Computed values

Crystal  Space group  Functional  Result
Sr2AuZn4Ga3  P-4m2  r2SCAN meta-GGA  interband part of Im ε(ω) at a photon energy of 0.5 eV 92; interband part of Im ε(ω) at a photon energy of 0.75 eV 42; interband part of Im ε(ω) at a photon energy of 1 eV 32; interband part of Im ε(ω) at a photon energy of 1.25 eV 23; interband part of Im ε(ω) at a photon energy of 1.5 eV 19; interband part of Im ε(ω) at a photon energy of 2 eV 19
InSnO2  R-3m  r2SCAN meta-GGA  interband part of Im ε(ω) at a photon energy of 3 eV 2.3; interband part of Im ε(ω) at a photon energy of 5 eV 3.2